DFT results

rhombohedral Bi3Se4 (R-3m), Zr incorporated on the Bi sublattice (site 2 of 2), sublattice concentration 1/12 | r2SCAN+D3(BJ)-ATM | mean density of states in a window of roughly ±0.4 eV centred on E_F: 0.505 states/eV per atom
tetragonal AlAg3Au4 (P4/mmm), neutral vacant Ag site (site 1 of 2), 32 atoms/cell | DFT (r2SCAN) | mean density of states in a window of roughly ±0.4 eV centred on E_F: 0.274 states/eV per atom
monoclinic Al8La3Sr (Cm), neutral vacant La site (next to 12 Al, 1 La and 3 Sr), 36 atoms/cell | MS0 | mean density of states in a window of roughly ±0.4 eV centred on E_F: 0.522 states/eV per atom
tetragonal Sn2La9Mg (P4/mmm), neutral Mg-on-La antisite (site 2 of 4), 24 atoms/cell | hybrid DFT (HSE06) | mean density of states in a window of roughly ±0.4 eV centred on E_F: 1.013 states/eV per atom
cubic GaFe6Ge (Fm-3m) | LDA (VWN) | mean density of states in a window of roughly ±0.4 eV centred on E_F: 0.796 states/eV per atom | near-E_F spin polarization: -48.71 % | maximum spin magnetic moment on a single atom: 2.255 μ_B
triclinic LaBa3O4 (P-1), Cl incorporated on the O sublattice (next to 4 Ba and 2 La), sublattice concentration 1/16 | r2SCAN+SOC | mean density of states in a window of roughly ±0.4 eV centred on E_F: 0.274 states/eV per atom
tetragonal Ni2NbZrGe4 (P4mm) | DFT (PBEsol) | mean density of states in a window of roughly ±0.4 eV centred on E_F: 0.625 states/eV per atom | maximum spin magnetic moment on a single atom: 0.000 μ_B
Co2HfSi2 (I4/mmm), Sb substituting for Si, 1 in 10 | OFR2 | mean density of states in a window of roughly ±0.4 eV centred on E_F: 0.577 states/eV per atom
ZrTiMoIr (F-43m), neutral Mo-on-Ir antisite, 32-atom cell | DFT (r2SCAN) | mean density of states in a window of roughly ±0.4 eV centred on E_F: 0.746 states/eV per atom
orthorhombic Mo3TiSe6Te2 (Imm2), Br incorporated on the Se sublattice (next to 3 Mo), sublattice concentration 1/12 | r2SCAN+D3(BJ) | mean density of states in a window of roughly ±0.4 eV centred on E_F: 0.303 states/eV per atom
orthorhombic GaIr3Y2Si4 (C222), Pb incorporated on the Si sublattice (site 3 of 3), sublattice concentration 1/12 | hybrid DFT (HSE06) | mean density of states in a window of roughly ±0.4 eV centred on E_F: 0.359 states/eV per atom
tetragonal NiPt6Cr (P4/mmm) | MS-B86bl | mean density of states in a window of roughly ±0.4 eV centred on E_F: 1.087 states/eV per atom | near-E_F spin polarization: 10.71 % | maximum spin magnetic moment on a single atom: 2.711 μ_B
cubic InPd3 (Pm-3m), Mo incorporated on the In sublattice, sublattice concentration 1/8 | TM | mean density of states in a window of roughly ±0.4 eV centred on E_F: 0.622 states/eV per atom
LaY2Li3 (P4/mmm) | DFT (r2SCAN) | mean density of states in a window of roughly ±0.4 eV centred on E_F: 1.187 states/eV per atom
MgLaGa2Al (I-4m2), neutral Mg vacancy, 25-atom cell | DFT (r2SCAN) | mean density of states in a window of roughly ±0.4 eV centred on E_F: 0.376 states/eV per atom
SrMgAg5 (I-4m2) | DFT (PBEsol) | mean density of states in a window of roughly ±0.4 eV centred on E_F: 0.365 states/eV per atom